First-principles data

- orthorhombic Cu2O4SnZn (#25), In-for-Cu substitution (In_Cu) (site 1 of 2), 1-in-8 replacement: HSE06+D3(BJ) (remark: doubtful: it includes the strain energy of another functional's geometry) ΔE_sub -0.28 eV
- Y8BTe4Se3 (R-3m), I substituting for Te (site 1 of 2), 1 in 8: hybrid DFT (HSE06) ΔE_sub 0.75 eV
- trigonal Bi3Pt2Te (#147), P-for-Te substitution (P_Te), 1-in-6 replacement: PET-MAD-S 1.6 (machine-learned potential) ΔE_sub 0.47 eV
- monoclinic AlCu2Se2Te (#8), N-for-Te substitution (N_Te), 1-in-6 replacement: r2SCAN+rVV10 (remark: doubtful: it includes the strain energy of another functional's geometry) ΔE_sub 0.99 eV
- tetragonal InMgNi2 (#123), Li-for-Mg substitution (Li_Mg), 1-in-8 replacement: DFT (r2SCAN) ΔE_sub 0.41 eV
- trigonal AlAs3Ga5N3 (#156), Sn-for-Ga substitution (Sn_Ga) (site 5 of 5), 1-in-15 replacement: SOGGA11 ΔE_sub 1.64 eV
- InNTi2 MAX phase, Pt-for-Ti substitution (Pt_Ti), 1-in-16 replacement: DFT (r2SCAN) ΔE_sub 2.43 eV
- MgGaAlSe2Te2 (P1), Br substituting for Se (site 1 of 2), 1 in 10: r2SCAN+D3(BJ) (remark: doubtful: it includes the strain energy of another functional's geometry) ΔE_sub 0.88 eV
- Ag2HgGeSSe3 (Cm), Bi substituting for Ge, 1 in 4: DFT (r2SCAN) ΔE_sub 1.06 eV
- Ga7As3Sb4 (Cm), Pb substituting for Ga (site 5 of 7), 1 in 21: PET-MAD-S 1.6 (machine-learned potential) ΔE_sub 1.40 eV
- orthorhombic tantalum pentoxide (Ta2O5) (#65), Cr-for-Ta substitution (Cr_Ta), 1-in-8 replacement: hybrid DFT (HSE06) ΔE_sub 5.75 eV
- Pd2AuCu3 (P4/mmm), Fe substituting for Pd, 1 in 8: DFT (PBEsol) ΔE_sub 1.11 eV
- cubic Co2FeGa (#225), Hf-for-Ga substitution (Hf_Ga), 1-in-8 replacement: DFT (PBEsol) ΔE_sub 0.63 eV
- tetragonal AlInTe4Zn (#82), Pb-for-In substitution (Pb_In), 1-in-8 replacement: SevenNet-l3i5+D3(BJ) (machine-learned potential) ΔE_sub 0.55 eV
- trigonal Au3BiIn4Sn (#156), Zn-for-In substitution (Zn_In) (site 4 of 4), 1-in-16 replacement: rev-vdW-DF2 (remark: doubtful: it includes the strain energy of another functional's geometry) ΔE_sub 0.24 eV
- monoclinic As3BiGa4 (#5), In-for-Ga substitution (In_Ga) (next to 2 As and 2 Bi), 1-in-24 replacement: DFT (PBEsol) ΔE_sub 0.48 eV